First-principles data

1. Ba2Mn3Bi2O2 (barium manganese bismuth oxide) (I4/mmm): r²SCAN states at the Fermi level per eV per atom of its element (Ba 5d) 0.064, states at the Fermi level per eV per atom of its element (Mn 3d) 0.16, states at the Fermi level per eV per atom of its element (Bi 6s) 0.003, states at the Fermi level per eV per atom of its element (Bi 6p) 0.004, states at the Fermi level per eV per atom of its element (O 2p) 0.031
2. Te2Se (R3m): r2SCAN+rVV10 shifted to the HSE06 gap refractive index at long wavelengths 5.03, electronic permittivity 25.3, refractive index at 589 nm 6.13, birefringence at long wavelengths 0.477, birefringence at 589 nm 1.242, onset of direct absorption at 1 per μm 1.04 eV
3. Ta2CrSi6 (tantalum chromium silicide) (C222): r²SCAN elastic constant (C11) 386 GPa, elastic constant (C12) 65.6 GPa, elastic constant (C13) 63.1 GPa, elastic constant (C22) 334 GPa, elastic constant (C23) 105 GPa, elastic constant (C33) 431 GPa
4. RbPuSnCl6 (rubidium plutonium tin chloride) (P312): r2SCAN+rVV10 shifted to the HSE06 gap onset of direct absorption at 1 per μm 4.81 eV, theoretical onset above band gap 1.37 eV, onset of direct absorption at 10 per μm 5.97 eV, direct absorption at 589 nm 0.00 per μm, efficiency of an ideal solar cell 0.5 μm thick by direct absorption 0.2 %
5. NaLi2AcAs2 (sodium lithium actinium arsenide) (P-3m1): r²SCAN band centre from the valence band top (filled shells, As 4p) -1.55 eV
6. Pd14AgZn (Amm2): r2SCAN + SOC magnetic anisotropy constant 0.15 MJ/m³, magnetic anisotropy energy 0.016 meV per magnetic atom, spin magnetisation 0.21 T
7. TiNbSi2As2 (P4mm): r²SCAN nearest neighbours (Si–Si) 2.46 Å, nearest neighbours (Ti–As) 2.65 Å, nearest neighbours (Nb–As) 2.69 Å, nearest neighbours (Nb–Si) 2.69 Å
8. Tl3BiS3 (thallium bismuth sulfide) (P21/m): r2SCAN shifted to the HSE06 gap + SOC refractive index at long wavelengths 3.60, electronic permittivity 12.9, refractive index at 589 nm 4.33, birefringence at long wavelengths 0.033, birefringence at 589 nm 0.076, onset of direct absorption at 1 per μm 0.97 eV
9. LaCo6Zn6 (Immm): r²SCAN states at the Fermi level per eV per atom of its element (La 5d) 0.61, states at the Fermi level per eV per atom of its element (La 4f) 0.059, states at the Fermi level per eV per atom of its element (Co 3d) 0.35, states at the Fermi level per eV per atom of its element (Zn 3d) 0.009
10. Ca5MgTe6 (calcium magnesium telluride) (C2/m): r2SCAN+rVV10 elastic constant (C11) 78.1 GPa, elastic constant (C12) 22.8 GPa, elastic constant (C13) 28.4 GPa, elastic constant (C22) 77.6 GPa, elastic constant (C23) 28.1 GPa, elastic constant (C33) 72.4 GPa
11. Li2CdSb (lithium cadmium antimonide) (Fm-3m): r²SCAN permittivity at 633 nm (ε1) 12, permittivity at 633 nm (ε2) 16
12. Eu2PdSi3 (europium palladium silicide) (P6/mmm): r²SCAN mean interband ε2 from 800 to 2500 nm 21
13. FrTlNiF6 (francium thallium nickel fluoride) (Imma): r2SCAN+U energy of formation -2.4 eV/atom
14. Ag2TcO2F4 (C2/m): r²SCAN electron mass (at 6° from [101]) 0.52 m_e, electron mass (along b) 1.6 m_e, electron mass (along [10−1]) 3.9 m_e
15. Cs3Ba4(CO3)3F5 (P63mc): r²SCAN electrons per atom (filled shells, Cs 5p) 5.9, band centre from the valence band top (filled shells, Cs 5p) -6.57 eV, electrons per atom (filled shells, Ba 5p) 5.9, band centre from the valence band top (filled shells, Ba 5p) -10.31 eV, electrons per atom (filled shells, C 2p) 1.4, band centre from the valence band top (filled shells, C 2p) -5.51 eV
16. Y2Ag3SbSe6 (C2/m): r2SCAN shifted to the HSE06 gap refractive index at long wavelengths 3.31, electronic permittivity 11.0, refractive index at 589 nm 4.51, birefringence at long wavelengths 0.217, birefringence at 589 nm 0.767, onset of direct absorption at 1 per μm 1.87 eV
17. C5H11Cl2NO2PtS (P1): r2SCAN+rVV10 energy of formation -0.4 eV/atom
18. AgIn5Te8 (P-42m): r2SCAN+rVV10 band centre from the valence band top (filled shells, Te 5s) -11.03 eV, electrons per atom (filled shells, Te 5p) 4.3, band centre from the valence band top (filled shells, Te 5p) -2.48 eV
19. Sr3TaO6 (strontium tantalum oxide) (C2/m): r²SCAN states at the Fermi level 0.41 per eV per atom
20. Ag2BiSbSe4 (I-4m2): r²SCAN sunlight absorbed by an opaque piece 43 %, daylight through a 10 nm film 19 %, width of hyperbolic range 0.00 eV, mean interband ε2 from 800 to 2500 nm 31
21. Y3Zr2Sb3 (P63/mcm): r2SCAN+rVV10 (remark: metallic, and in good metals electrons carry most of the heat) bulk over shear modulus 1.68, longitudinal sound speed 4.85 km/s, transverse sound speed 2.80 km/s, mean sound speed 3.10 km/s, Debye temperature 316 K, minimum lattice thermal conductivity 0.68 W/(m K)
22. ZrNbAl2 (P4/mmm): r²SCAN interband ε2 (0.5 eV) 47, interband ε2 (0.75 eV) 44, interband ε2 (1 eV) 29, interband ε2 (1.25 eV) 24, interband ε2 (1.5 eV) 21, interband ε2 (2 eV) 13
23. TmRhGe (thulium rhodium germanide) (Pnma): r²SCAN energy of formation -1.1 eV/atom
24. Ba2ZnIn7 (P-4m2): r²SCAN electrons per atom (filled shells, In 5p) 2.4, band centre from the Fermi level (filled shells, In 5p) -2.72 eV